First-principles data

formula, space group, system, theory, remark, result
alpha-quartz SiO2, -, "substitutional sulfur on the oxygen site, lowest-energy configuration for each charge state", r2SCAN, not checked against measurements, "(0/+1) charge transition level above the VBM 0.79 eV; pressure dependence of the (+1/0) level above EV, d(ET − EV)/dP 48 meV/GPa; d[EC − ε(+1/0)]/dP 45 meV/GPa"
porous low-k organosilicate glass (SiCOH) with two methyl groups per three Si atoms (simulated as Si27C18O45H54), -, "one Kr atom, in the limiting constriction of one cell, whose centre lies 2.56 Å from the nearest atom of the undistorted network, shortest contact 2.92 Å for Kr···H", r2SCAN+rVV10, not checked against measurements; the glass is a bond-switching model, energy barrier for permeation from the gas phase to the highest saddle point on the most favourable path through the glass -0.10 eV; energy barrier for diffusion along the easiest path through the glass (highest point minus lowest-energy site) 0.15 eV; zero-point vibrational energy correction to the permeation barrier height 0.01 eV
amorphous InGaZnO4 (cooled at 3 K/ps), -, "O atom (neighbours Ga at 1.94 Å (which has 5 O), Zn at 2.01 Å (4 O), In at 2.06 Å (4 O); 2.79 Å from the defect) at an O vacancy (charge 0; the missing O was bonded to 1 Ga and 2 Zn; nearest metals Ga at 1.4 Å, Zn at 1.8 Å, Zn at 1.9 Å, Ga at 2.9 Å and Ga at 3.0 Å), 1 eV broadening, energy scale calibrated to ZnO's measured peak", r2SCAN with a full core hole, not checked against measurements; a learned potential made the glass, O K-edge XAS peak cross-section (1st of 3 peaks) 0.79 Mb; O K-edge XAS intensity at the top of peak 2 of 3 (as a cross section) 0.91 Mb; σ_abs at the 3rd of 3 O K-edge peaks 0.45 Mb
decomposition of surface-bound MoCl4 to surface-bound MoCl3 and chlorine adatom on Mo(111), -, -, harmonic transition-state theory on r2SCAN+rVV10//rev-vdW-DF2, the same calculation in rev-vdW-DF2 missed its lab check on barriers; it probably has a faster way to split; the saddle is mainly another motion than the bond's breaking; further bonds break past the saddle, log10 of the forward rate constant in s⁻¹ at 200 °C 11.6; log10 of the forward rate constant in s⁻¹ at 300 °C 11.7; log10 of the forward rate constant in s⁻¹ at 400 °C 11.8; log10 of the backward rate constant in site⁻¹ s⁻¹ at 300 °C and unit coverages -8.6; log10 of the probability of reaction per surface impingement from the gas at 300 °C 0.0
near-interfacial oxygen vacancy in the Al2O3/GaN(0001) system, -, "depth 2.9 Å in a-Al2O3 from interface 2 with the N face (000-1) of GaN, site with 3 Al neighbours", r2SCAN, one site in one model; includes a wider rearrangement of the stack; a lower structure may be missing; the same calculation in HSE06 missed its lab check, "disproportionation energy U_eff for 2 D^q → D^(q+1) + D^(q−1), q = +1 -0.46 eV"
gas-phase dissociation ReMe4⁻ → ReMe3 + CH3⁻, -, -, ωB97M-V//ωB97X-D3(BJ), not checked against measurements, 0 K dissociation energy 3.39 eV
c-Si, -, "substitutional indium adjacent to substitutional indium, charge 0, atom: Si with 3 Si at 2.33 to 2.36 Å and 1 In at 2.49 Å, 2.5 Å from the defect", r2SCAN ΔSCF, such values missed their lab check; one k-point can split like atoms by about 0.3 eV; the frozen core may make Si's shifts 10 to 20% too large, Si 2p binding energy shift with respect to the pristine bulk -0.37 eV; initial-state contribution to the Si 2p core-level shift relative to the perfect crystal -0.27 eV; screening contribution to the Si 2p binding-energy shift with respect to the pristine crystal -0.10 eV
CCHCH(O)CHC adsorbed on Ir(111), -, -, rev-vdW-DF2, this method missed its lab check, "formation energy taking CH4(g), H2O(g) and H2(g) as reference states 5.48 eV"
amorphous In-Zn oxide (In:Zn = 1:1), -, "Zn atom (bonded to 4 O; 3.98 Å from the defect) at an O vacancy (charge 0; the missing O was bonded to 4 In; nearest metals In at 1.7 Å, In at 2.2 Å, In at 2.3 Å, In at 2.6 Å and Zn at 3.1 Å)", r2SCAN, such values missed their lab check; a learned potential made the glass; includes a lasting rearrangement of the glass, electric quadrupole interaction constant C_Q(⁶⁷Zn) 18.7 MHz; EFG asymmetry parameter η 0.66
amorphous In-Ga-Zn oxide (In:Ga:Zn = 3:1:1), -, "O atom (bonded to 4 In at 2.05 to 2.32 Å), defect-free, quenched sample 1", HSE06 on r2SCAN geometries, such values missed their lab check; a learned potential made the glass, ¹⁷O QCC (C_Q) 1.26 MHz
gas-phase oxidative addition Mo(CH2CHCH2)Cp(CO) + NH3 → MoH(CH2CHCH2)(NH2)Cp(CO), -, -, PW6B95-D3(BJ)//ωB97X-D3(BJ), the same calculation in ωB97M-V missed its lab check on activation energies, singlet TS enthalpy relative to isolated reactants (T = 298 K) 34.0 kJ mol⁻¹
Ni(100) + 8.3 S/nm² (adsorbed on the bare surface), -, "reaction S(g) → S(surface), cell area 0.96 nm²", rev-vdW-DF2//r2SCAN+rVV10, r2SCAN+rVV10 missed its lab check; its electronic state is in doubt, ΔEr averaged over coverage from 0 to this value -5.60 eV
palladium–iridium neutral-atom pair in isolation, -, "lowest state found, a positive value means Ir is the positive end of the dipole", scalar-relativistic r2SCAN, -, electric dipole moment at an internuclear distance of 0.9 Å -0.11 D; electric dipole moment at an internuclear distance of 1 Å -0.14 D; electric dipole moment at an internuclear distance of 1.1 Å 0.15 D; electric dipole moment at an internuclear distance of 1.2 Å 1.17 D; electric dipole moment at an internuclear distance of 1.3 Å 1.62 D; electric dipole moment at an internuclear distance of 1.4 Å 0.54 D
S substituting for Si at the Σ9 (221)[1-10] symmetric tilt grain boundary in fluorite CoSi2, -, 1 solute atom per 1.27 nm², RPBE, not checked against measurements, "E_seg at the most stable segregation site, relative to a substitutional site in bulk CoSi2 (negative if bound) -0.75 eV"
the gas-phase dissociative ionization e⁻ + Ru(PF3)3 → Ru(PF3)2 + PF3⁺ + 2 e⁻, -, -, B2GP-PLYP-D3(BJ)//ωB97X-D3(BJ), not checked against measurements; a ground state's spin is unsure, thermochemical threshold at 0 K 13.30 eV
anatase TiO2 with 1 In for Ti and 1 Sb for Ti in 8 formula units, -, "lowest arrangement found, stress-free, space group P1, the ideal anatase cell's axes a ≤ b", r2SCAN+rVV10, "not checked against measurements; the cell is polar, so this may be a frozen ferroelectric's response; includes local shifts around the defects", formal-charge ionic polarization 3.0 μC cm⁻²
HBr adsorbed on bare monoclinic HfO2(-111), -, "coverage 0.76 per nm², reacted: split into Br (on Hf) and H (on O), 1 Br-H bond opened", ωB97M-V//r2SCAN+rVV10, not checked against measurements; other products may be lower, "energy of reactive adsorption from the gas phase, negative for exothermic adsorption -2.39 eV"
amorphous In-Ga-Zn oxide (In:Ga:Zn = 1:1:2), -, "O atom (neighbours Zn at 1.97 Å (which has 4 O), Zn at 2.06 Å (4 O), In at 2.16 Å (6 O), In at 2.26 Å (6 O); 3.02 Å from the defect) at an O vacancy (charge +1; the missing O was bonded to 2 In and 2 Zn; nearest metals Zn at 1.7 Å, In at 2.3 Å, In at 2.8 Å, Zn at 3.1 Å and Ga at 3.1 Å)", r2SCAN, not checked against measurements; a learned potential made the glass; it may ionize in a larger cell; this form is never the stable one in HSE06, isotropic ¹⁷O hyperfine constant a_iso -69.0 MHz; oxygen-17 principal hyperfine parameter A of smallest magnitude -60.6 MHz; principal ¹⁷O HFCC (middle in magnitude) -60.9 MHz; ¹⁷O HFC tensor principal value of greatest magnitude -85.4 MHz
dissociation of adsorbed TiHNF into adsorbed TiNF and H on the N/Ti-terminated TiN(100) surface, -, -, optB88-vdW//rev-vdW-DF2, the same calculation in rev-vdW-DF2 missed its lab check, activation energy from the adsorbed reactant 1.71 eV
amorphous In-Ga oxide (In:Ga = 1:5), -, "O atom (bonded to 1 In and 2 Ga; to 2 In and 2 Ga without the defect; 2.67 Å from the defect) at interstitial H (charge -1; as a hydroxyl; nearest metals Ga at 2.3 Å, Ga at 2.4 Å, In at 2.6 Å, Ga at 2.8 Å and Ga at 3.0 Å)", HSE06 on r2SCAN geometries, "such values missed their lab check; a learned potential made the glass; metals trap two of the electrons, and in HSE06 such forms are almost never as stable as charge +1", ¹⁷O QCC (C_Q) 4.94 MHz
antiparallel bilayer of GaSe midway between AbbA BaaB and AbbA CbbC stacking, -, "bottom-up stacking notation, uppercase anions", optB86b-vdW, not checked against measurements; sensitive to the choice of valence shells, energy relative to AbbA BaaB stacking 13.08 meV per unit cell; perpendicular distance between facing atomic planes of neighbouring layers 3.333 angstrom
SiF(CH3)3 adsorbed on Ru(0001), -, -, rev-vdW-DF2, this method missed its lab check on binding energies, harmonic Gibbs free energy of adsorption at 10 Pa and 200 °C 0.69 eV; harmonic Gibbs free energy of adsorption at 10 Pa and 300 °C 0.92 eV; harmonic Gibbs free energy of adsorption at 10 Pa and 400 °C 1.14 eV
hexagonal Ti5Si3, -, at the r2SCAN equilibrium geometry, r2SCAN + Boltzmann transport with a constant mean free path, not checked against measurements, "orbital magnetoresistance with the field perpendicular to the current (three-axis average, field × mean free path = 100 T nm) 1.0 %; orbital magnetoresistance with the field perpendicular to the current (three-axis average, field × mean free path = 1000 T nm) 29 %; longitudinal orbital MR ratio [ρ(B) − ρ(0)]/ρ(0) at Bℓ = 100 T nm, three-axis mean 0.33 %; longitudinal orbital MR ratio [ρ(B) − ρ(0)]/ρ(0) at Bℓ = 1000 T nm, three-axis mean 7.8 %"
alpha-Al2O3, R-3c, "vacancy of O, charge +1, spin 1/2, about C2 symmetry, nucleus: O with 4 Al at 1.86 to 2.00 Å, 1.93 Å from the atom with the most spin, mean of 2 alike", HSE06, -, l = 1 component of the spin population in the atom's PAW sphere 0.017 electrons